DFT results

Al4CuNi (space group C2/m, monoclinic); HSE12s; density of states within about 0.2 eV of the Fermi level 0.318 states/eV per atom